DFT results

Within r2SCAN, the 99Ru Mössbauer resonance in RuMnZnO₆ (space group P4₂nm, No. 102) is found to have an isomer shift (IS) at the Ru site relative to Ru metal of 0.22 mm/s, a ruthenium nuclear quadrupole coupling e²Qq of -0.91 mm/s, an electric field gradient (EFG) V_zz at ruthenium nuclei of -11.7 ×10²¹ V/m² and a Ru quadrupolar asymmetry parameter η_Q of 0.46.
The 99Ru Mössbauer spectrum of KRuO4 (space group I41/a) was studied in r2SCAN, where its isomer shift (IS) at the Ru site relative to Ru metal equals 0.77 mm/s, its ruthenium nuclear quadrupole coupling e²Qq equals -0.99 mm/s, its electric field gradient (EFG) V_zz at ruthenium nuclei equals -12.8 ×10²¹ V/m² and its Ru quadrupolar asymmetry parameter η_Q equals 0.00.
The 99Ru Mössbauer spectrum of BaMg2RuGa (space group P4/mmm) was studied in r2SCAN, where its isomer shift (IS) at the Ru site relative to Ru metal equals -0.34 mm/s, its ruthenium nuclear quadrupole coupling e²Qq equals -0.30 mm/s, its electric field gradient (EFG) V_zz at ruthenium nuclei equals -3.93 ×10²¹ V/m² and its Ru quadrupolar asymmetry parameter η_Q equals 0.00.
The 99Ru Mössbauer resonance in RuRaCl₆ (space group C2/c, No. 15) was studied in r²SCAN+rVV10, where its isomer shift (IS) at the Ru site relative to Ru metal equals -0.38 mm/s, its ruthenium nuclear quadrupole coupling e²Qq equals 1.30 mm/s, its electric field gradient (EFG) V_zz at ruthenium nuclei equals 16.8 ×10²¹ V/m² and its Ru quadrupolar asymmetry parameter η_Q equals 0.09.
The 99Ru Mössbauer spectrum of C15 Laves phase GdRu2 (space group Fd-3m) was studied in r2SCAN, where its isomer shift (IS) at the Ru site relative to Ru metal equals 0.13 mm/s, its ruthenium nuclear quadrupole coupling e²Qq equals -0.42 mm/s, its electric field gradient (EFG) V_zz at ruthenium nuclei equals -5.46 ×10²¹ V/m² and its Ru quadrupolar asymmetry parameter η_Q equals 0.00.
Within r2SCAN, the 99Ru Mössbauer resonance in RuCaB (space group P6̄m2, No. 187) is found to have an isomer shift (IS) at the Ru site relative to Ru metal of 0.10 mm/s, a ruthenium nuclear quadrupole coupling e²Qq of 0.48 mm/s, an electric field gradient (EFG) V_zz at ruthenium nuclei of 6.22 ×10²¹ V/m² and a Ru quadrupolar asymmetry parameter η_Q of 0.00.
Within r²SCAN+rVV10, the 99Ru Mössbauer resonance in RuCoSe₂ (space group P4̄m2, No. 115) is found to have an isomer shift (IS) at the Ru site relative to Ru metal of -0.43 mm/s, a ruthenium nuclear quadrupole coupling e²Qq of 0.06 mm/s, an electric field gradient (EFG) V_zz at ruthenium nuclei of 0.77 ×10²¹ V/m² and a Ru quadrupolar asymmetry parameter η_Q of 0.00.
The 99Ru Mössbauer resonance in PtRuNb₆ (space group Pm3̄, No. 200) was studied in r2SCAN, where its isomer shift (IS) at the Ru site relative to Ru metal equals 0.15 mm/s and its ruthenium nuclear quadrupole coupling e²Qq equals 0.00 mm/s.
Within r²SCAN+rVV10, the 99Ru Mössbauer resonance in Ru₂Rb₃Br₉ (space group P6₃/mmc, No. 194) is found to have an isomer shift (IS) at the Ru site relative to Ru metal of -0.65 mm/s, a ruthenium nuclear quadrupole coupling e²Qq of 1.29 mm/s, an electric field gradient (EFG) V_zz at ruthenium nuclei of 16.6 ×10²¹ V/m² and a Ru quadrupolar asymmetry parameter η_Q of 0.00.
The 99Ru Mössbauer resonance in Ag₄RuLa₅ (space group P4/mmm, No. 123) was studied in r2SCAN, where its isomer shift (IS) at the Ru site relative to Ru metal equals 0.02 mm/s, its ruthenium nuclear quadrupole coupling e²Qq equals 0.06 mm/s, its electric field gradient (EFG) V_zz at ruthenium nuclei equals 0.78 ×10²¹ V/m² and its Ru quadrupolar asymmetry parameter η_Q equals 0.00.
Within r2SCAN, the 99Ru Mössbauer spectrum of TaNb5Ru2 (space group I4/mmm) is found to have an isomer shift (IS) at the Ru site relative to Ru metal of 0.05 mm/s, a ruthenium nuclear quadrupole coupling e²Qq of 0.64 mm/s, an electric field gradient (EFG) V_zz at ruthenium nuclei of 8.29 ×10²¹ V/m² and a Ru quadrupolar asymmetry parameter η_Q of 0.12.
Within r2SCAN, the 99Ru Mössbauer resonance in RuCoS₄ (space group P2₁/c, No. 14) is found to have an isomer shift (IS) at the Ru site relative to Ru metal of -0.43 mm/s, a ruthenium nuclear quadrupole coupling e²Qq of -0.26 mm/s, an electric field gradient (EFG) V_zz at ruthenium nuclei of -3.31 ×10²¹ V/m² and a Ru quadrupolar asymmetry parameter η_Q of 0.62.
Within r2SCAN, the 99Ru Mössbauer resonance in RuMg₃Er₂ (space group P4/mmm, No. 123) is found to have an isomer shift (IS) at the Ru site relative to Ru metal of -0.04 mm/s, a ruthenium nuclear quadrupole coupling e²Qq of 0.51 mm/s, an electric field gradient (EFG) V_zz at ruthenium nuclei of 6.56 ×10²¹ V/m² and a Ru quadrupolar asymmetry parameter η_Q of 0.00.
The 99Ru Mössbauer resonance in Al₂RuZr₆ (space group P6̄2m, No. 189) was studied in r2SCAN, where its isomer shift (IS) at the Ru site relative to Ru metal equals 0.20 mm/s, its ruthenium nuclear quadrupole coupling e²Qq equals 1.12 mm/s, its electric field gradient (EFG) V_zz at ruthenium nuclei equals 14.4 ×10²¹ V/m² and its Ru quadrupolar asymmetry parameter η_Q equals 0.00.
The 99Ru Mössbauer resonance in RuNaRbO₃ (space group C2/c, No. 15) was studied in r2SCAN, where its isomer shift (IS) at the Ru site relative to Ru metal equals -0.23 mm/s, its ruthenium nuclear quadrupole coupling e²Qq equals -2.31 mm/s, its electric field gradient (EFG) V_zz at ruthenium nuclei equals -29.9 ×10²¹ V/m² and its Ru quadrupolar asymmetry parameter η_Q equals 0.16.
Within r2SCAN, the 99Ru Mössbauer resonance in Sn₄RhRu (space group I4/mcm, No. 140) is found to have an isomer shift (IS) at the Ru site relative to Ru metal of -0.63 mm/s, a ruthenium nuclear quadrupole coupling e²Qq of 0.16 mm/s, an electric field gradient (EFG) V_zz at ruthenium nuclei of 2.07 ×10²¹ V/m² and a Ru quadrupolar asymmetry parameter η_Q of 0.00.
The 99Ru Mössbauer spectrum of Mn2CoRu (space group P4/mmm) was studied in r2SCAN, where its isomer shift (IS) at the Ru site relative to Ru metal equals -0.03 mm/s, its ruthenium nuclear quadrupole coupling e²Qq equals -0.07 mm/s, its electric field gradient (EFG) V_zz at ruthenium nuclei equals -0.91 ×10²¹ V/m² and its Ru quadrupolar asymmetry parameter η_Q equals 0.00.
Within r2SCAN, the 99Ru Mössbauer spectrum of Zr6RuN4 (space group Cmcm) is found to have an isomer shift (IS) at the Ru site relative to Ru metal of 0.20 mm/s, a ruthenium nuclear quadrupole coupling e²Qq of -0.85 mm/s, an electric field gradient (EFG) V_zz at ruthenium nuclei of -11.0 ×10²¹ V/m² and a Ru quadrupolar asymmetry parameter η_Q of 0.70.
The 99Ru Mössbauer resonance in RuCoTiSc (space group F4̄3m, No. 216) was studied in r2SCAN, where its isomer shift (IS) at the Ru site relative to Ru metal equals 0.14 mm/s, its ruthenium nuclear quadrupole coupling e²Qq equals -0.08 mm/s, its electric field gradient (EFG) V_zz at ruthenium nuclei equals -1.02 ×10²¹ V/m² and its Ru quadrupolar asymmetry parameter η_Q equals 0.00.
The 99Ru Mössbauer spectrum of TiRuO4 (space group Cmmm) was studied in r2SCAN, where its isomer shift (IS) at the Ru site relative to Ru metal equals -0.23 mm/s, its ruthenium nuclear quadrupole coupling e²Qq equals 1.56 mm/s, its electric field gradient (EFG) V_zz at ruthenium nuclei equals 20.2 ×10²¹ V/m² and its Ru quadrupolar asymmetry parameter η_Q equals 0.06.
Within r2SCAN, the 99Ru Mössbauer resonance in RuMg₃Sc₄ (space group P4/mmm, No. 123) is found to have an isomer shift (IS) at the Ru site relative to Ru metal of -0.02 mm/s, a ruthenium nuclear quadrupole coupling e²Qq of 0.28 mm/s, an electric field gradient (EFG) V_zz at ruthenium nuclei of 3.63 ×10²¹ V/m² and a Ru quadrupolar asymmetry parameter η_Q of 0.00.
The 99Ru Mössbauer resonance in RuPbF₆ (space group P1̄, No. 2) was studied in r2SCAN, where its isomer shift (IS) at the Ru site relative to Ru metal equals -0.33 mm/s, its ruthenium nuclear quadrupole coupling e²Qq equals 1.73 mm/s, its electric field gradient (EFG) V_zz at ruthenium nuclei equals 22.3 ×10²¹ V/m² and its Ru quadrupolar asymmetry parameter η_Q equals 0.26.
The 99Ru Mössbauer spectrum of LaRuIn (space group C2/m) was studied in r2SCAN, where its isomer shift (IS) at the Ru site relative to Ru metal equals -0.02 mm/s, its ruthenium nuclear quadrupole coupling e²Qq equals 0.84 mm/s, its electric field gradient (EFG) V_zz at ruthenium nuclei equals 10.8 ×10²¹ V/m² and its Ru quadrupolar asymmetry parameter η_Q equals 0.18.
Within r2SCAN, the 99Ru Mössbauer spectrum of YRu2Ge2B (space group P4/mmm) is found to have an isomer shift (IS) at the Ru site relative to Ru metal of -0.44 mm/s, a ruthenium nuclear quadrupole coupling e²Qq of 0.31 mm/s, an electric field gradient (EFG) V_zz at ruthenium nuclei of 4.03 ×10²¹ V/m² and a Ru quadrupolar asymmetry parameter η_Q of 0.70.
The 99Ru Mössbauer resonance in RuErGe (space group Pnma, No. 62) was studied in r2SCAN, where its isomer shift (IS) at the Ru site relative to Ru metal equals -0.35 mm/s, its ruthenium nuclear quadrupole coupling e²Qq equals 0.45 mm/s, its electric field gradient (EFG) V_zz at ruthenium nuclei equals 5.87 ×10²¹ V/m² and its Ru quadrupolar asymmetry parameter η_Q equals 0.22.
The 99Ru Mössbauer spectrum of GaCrRuO6 (space group P42nm) was studied in r2SCAN, where its isomer shift (IS) at the Ru site relative to Ru metal equals 0.10 mm/s, its ruthenium nuclear quadrupole coupling e²Qq equals -0.27 mm/s, its electric field gradient (EFG) V_zz at ruthenium nuclei equals -3.42 ×10²¹ V/m² and its Ru quadrupolar asymmetry parameter η_Q equals 0.73.
Within r2SCAN, the 99Ru Mössbauer resonance in Ga₂Ru₂V₃ (space group R3̄m, No. 166) is found to have an isomer shift (IS) at the Ru site relative to Ru metal of -0.24 mm/s, a ruthenium nuclear quadrupole coupling e²Qq of 0.22 mm/s, an electric field gradient (EFG) V_zz at ruthenium nuclei of 2.82 ×10²¹ V/m² and a Ru quadrupolar asymmetry parameter η_Q of 0.00.
The 99Ru Mössbauer resonance in RuPtLi₄O₆ (space group C2, No. 5) was studied in r2SCAN, where its isomer shift (IS) at the Ru site relative to Ru metal equals -0.26 mm/s, its ruthenium nuclear quadrupole coupling e²Qq equals 1.64 mm/s, its electric field gradient (EFG) V_zz at ruthenium nuclei equals 21.2 ×10²¹ V/m² and its Ru quadrupolar asymmetry parameter η_Q equals 0.17.
The 99Ru Mössbauer resonance in Ir₅RuV₂ (space group Amm2, No. 38) was studied in r2SCAN, where its isomer shift (IS) at the Ru site relative to Ru metal equals -0.07 mm/s, its ruthenium nuclear quadrupole coupling e²Qq equals -0.29 mm/s, its electric field gradient (EFG) V_zz at ruthenium nuclei equals -3.81 ×10²¹ V/m² and its Ru quadrupolar asymmetry parameter η_Q equals 0.47.
The 99Ru Mössbauer resonance in Ir₆RuV₃ (space group P2₁/m, No. 11) was studied in r2SCAN, where its isomer shift (IS) at the Ru site relative to Ru metal equals -0.05 mm/s, its ruthenium nuclear quadrupole coupling e²Qq equals -0.24 mm/s, its electric field gradient (EFG) V_zz at ruthenium nuclei equals -3.12 ×10²¹ V/m² and its Ru quadrupolar asymmetry parameter η_Q equals 0.53.
Within r2SCAN, the 99Ru Mössbauer resonance in Ru₂NbZr₃ (space group P4/mmm, No. 123) is found to have an isomer shift (IS) at the Ru site relative to Ru metal of -0.04 mm/s, a ruthenium nuclear quadrupole coupling e²Qq of -0.11 mm/s, an electric field gradient (EFG) V_zz at ruthenium nuclei of -1.40 ×10²¹ V/m² and a Ru quadrupolar asymmetry parameter η_Q of 0.00.
Within r2SCAN, the 99Ru Mössbauer resonance in PdRuY₂ (space group Fm3̄m, No. 225) is found to have an isomer shift (IS) at the Ru site relative to Ru metal of -0.02 mm/s and a ruthenium nuclear quadrupole coupling e²Qq of 0.00 mm/s.